Computed values

The (01-18) surface of K2ScSbSe4 (R-3m) was studied in r2SCAN+rVV10, where its VBM depth below vacuum equals 4.28 eV.

MgPd5Au6 (P-3m1) was studied in r²SCAN, where its average volume per atom equals 16.3 A^3/atom.